LDA gives V8Pd (I4/mmm) a density of electronic states g(E) within roughly 0.2 eV on either side of the Fermi level of 0.994 states/eV per atom.

WC predicts that hexagonal CaCu2Al (P63/mmc) has a density of electronic states g(E) within roughly 0.2 eV on either side of the Fermi level of 0.458 states/eV per atom.

WC gives orthorhombic Hf2ZrN (Cmmm) ([010] axis strained by +2.4%, remaining dimensions unchanged) a density of electronic states g(E) within roughly 0.2 eV on either side of the Fermi level of 0.484 states/eV per atom and an average electron speed at the Fermi level of 3.634 10⁵ m/s.

rSCAN predicts that CsCl-type CoSi (Pm-3m) (-0.75% biaxial strain in the (001) plane) (remark: doubtful: the average over energy may be far from the value at the Fermi level itself, and can even change the other way) has a density of electronic states g(E) within roughly 0.2 eV on either side of the Fermi level of 0.490 states/eV per atom, an average electron speed at the Fermi level of 2.942 10⁵ m/s and a near-EF spin polarization of -61.68 %.

PBEsol gives D022 VNi3 (I4/mmm) (+1.6% uniaxial strain along [001], other dimensions held) a density of electronic states g(E) within roughly 0.2 eV on either side of the Fermi level of 0.688 states/eV per atom, an average electron speed at the Fermi level of 2.687 10⁵ m/s, an E_strain of 3.038 meV atom⁻¹ and an axial stress under uniaxial loading (tensile positive) of 5.415 GPa.

HSE06 gives tetragonal NbIrCo2 (P4/mmm) (-0.8% isotropic strain within the (110) plane) a density of electronic states g(E) within roughly 0.2 eV on either side of the Fermi level of 0.309 states/eV per atom, an average electron speed at the Fermi level of 5.429 10⁵ m/s, an E_strain of 3.195 meV atom⁻¹ and a mean in-plane normal stress in the tension-positive convention of -5.052 GPa.

TPSS predicts that tetragonal TaNi (P4/mmm) has a density of electronic states g(E) within roughly 0.2 eV on either side of the Fermi level of 0.963 states/eV per atom and an average electron speed at the Fermi level of 4.497 10⁵ m/s.

HSE06 predicts that tetragonal TaSb2 (P4/nmm) has a density of electronic states g(E) within roughly 0.2 eV on either side of the Fermi level of 0.466 states/eV per atom.

r2SCAN gives rhombohedral InGa3N2As2 (R3m) a density of electronic states g(E) within roughly 0.2 eV on either side of the Fermi level of 0.177 states/eV per atom.

WC gives hexagonal ZrWC (P-62m) a density of electronic states g(E) within roughly 0.2 eV on either side of the Fermi level of 0.737 states/eV per atom.

PBEsol gives tetragonal HfRhPdZn (I-4m2) (in the HfRhNiZn lattice) a density of electronic states g(E) within roughly 0.2 eV on either side of the Fermi level of 0.291 states/eV per atom, an average electron speed at the Fermi level of 6.777 10⁵ m/s, a Drude plasma energy ħω_p averaged over directions of 5.141 eV, a free-carrier plasma energy in the ab plane of 2.938 eV, a Drude ħω_p (c-axis component) of 7.876 eV and a direction-averaged ρλ of 13.43 10⁻¹⁶ Ω m².

LDA predicts that Ru2Ni (I4/mmm) has a density of electronic states g(E) within roughly 0.2 eV on either side of the Fermi level of 1.216 states/eV per atom and an average electron speed at the Fermi level of 3.734 10⁵ m/s.

PBEsol predicts that orthorhombic Ge2Si5C (Pmm2) has a density of electronic states g(E) within roughly 0.2 eV on either side of the Fermi level of 0.057 states/eV per atom.

HSE06 gives trigonal Sn2TaS3Te3 (P3m1) a density of electronic states g(E) within roughly 0.2 eV on either side of the Fermi level of 0.432 states/eV per atom.

vdW-DF-cx gives Ge2C (I-4m2) a density of electronic states g(E) within roughly 0.2 eV on either side of the Fermi level of 0.047 states/eV per atom.

HSE12 predicts that hexagonal WTiRh6 (P-6m2) has a density of electronic states g(E) within roughly 0.2 eV on either side of the Fermi level of 0.458 states/eV per atom.

r2SCAN gives Pd4SiGe3 (Pmm2) (remark: doubtful) a density of electronic states g(E) within roughly 0.2 eV on either side of the Fermi level of 0.635 states/eV per atom.

r2SCAN+SOC gives trigonal AlGeSb (P-3m1) (in the GaGeSb lattice) a density of electronic states g(E) within roughly 0.2 eV on either side of the Fermi level of 0.047 states/eV per atom.

r2SCAN gives orthorhombic ordered Zr0.25Hf0.75C (Pmmm) (in the ZrNb3C4 lattice) a density of electronic states g(E) within roughly 0.2 eV on either side of the Fermi level of 0.118 states/eV per atom.

LDA (VWN) gives hexagonal ZrAgGa (P-6m2) (in the ZrAgAl lattice) a density of electronic states g(E) within roughly 0.2 eV on either side of the Fermi level of 0.704 states/eV per atom and an average electron speed at the Fermi level of 3.677 10⁵ m/s.

HSE06 predicts that ScRu2P2 (I4/mmm) has a density of electronic states g(E) within roughly 0.2 eV on either side of the Fermi level of 0.281 states/eV per atom, a G_VRH of 112.9 GPa, a VRH Young's modulus of 287.4 GPa, a C11 of 367.9 GPa, a C12 of 149.5 GPa and a C13 of 126.2 GPa.

HSE06 gives tetragonal GdSnC (P4/nmm) (in the GdSnO lattice) a density of electronic states g(E) within roughly 0.2 eV on either side of the Fermi level of 0.504 states/eV per atom and a largest atomic spin magnetic moment of 6.950 μB.

r2SCAN predicts that HfMo2VC4 (I4/mmm) has a density of electronic states g(E) within roughly 0.2 eV on either side of the Fermi level of 0.516 states/eV per atom.

PBEsol gives orthorhombic Rh2CdPb3 (Fmmm) a density of electronic states g(E) within roughly 0.2 eV on either side of the Fermi level of 0.766 states/eV per atom, a G_VRH of 17.82 GPa, a VRH Young's modulus of 50.04 GPa, a νH of 0.404, a polycrystalline longitudinal sound velocity of 3.118 km s⁻¹ and a shear sound speed (polycrystalline) of 1.253 km s⁻¹.

HSE06 gives hexagonal CaAu2Ga3 (P6/mmm) a density of electronic states g(E) within roughly 0.2 eV on either side of the Fermi level of 0.260 states/eV per atom.

vdW-DF-cx gives cubic ZrIrCoAl (F-43m) (+2.4% biaxial strain in (001), no Poisson relaxation) a density of electronic states g(E) within roughly 0.2 eV on either side of the Fermi level of 0.372 states/eV per atom, an average electron speed at the Fermi level of 3.673 10⁵ m/s, a near-EF spin polarization of 68.34 %, a largest atomic spin magnetic moment of 0.990 μB, an E_strain of 21.44 meV atom⁻¹ and a mean in-plane normal stress in the tension-positive convention of 9.234 GPa.

AM05 gives cubic PdSiTe (F-43m) a density of electronic states g(E) within roughly 0.2 eV on either side of the Fermi level of 0.222 states/eV per atom, an average electron speed at the Fermi level of 4.714 10⁵ m/s, a G_VRH of 15.13 GPa, a VRH Young's modulus of 43.27 GPa, a C11 of 136.7 GPa and a C12 of 85.37 GPa.

r2SCAN predicts that RuIrGeSi (Cmmm) has a density of electronic states g(E) within roughly 0.2 eV on either side of the Fermi level of 0.413 states/eV per atom.

HSE06 predicts that tetragonal FeNiP (P4/nmm) (remark: doubtful) has a density of electronic states g(E) within roughly 0.2 eV on either side of the Fermi level of 0.240 states/eV per atom, a near-EF spin polarization of 46.27 % and a largest atomic spin magnetic moment of 2.326 μB.

PBEsol predicts that tetragonal Zr5Co (P4/mmm) (under +1.5% shear between [100] and [001]) has a density of electronic states g(E) within roughly 0.2 eV on either side of the Fermi level of 1.087 states/eV per atom, an E_strain of 0.660 meV atom⁻¹ and a σ_shear of 0.704 GPa.

HSE06 predicts that trigonal CoIn2SnBi (P3m1) has a density of electronic states g(E) within roughly 0.2 eV on either side of the Fermi level of 0.448 states/eV per atom.

r2SCAN+D3(BJ)-ATM predicts that tetragonal Sc2C (I41/amd) (in the Sc2O lattice) has a density of electronic states g(E) within roughly 0.2 eV on either side of the Fermi level of 0.548 states/eV per atom.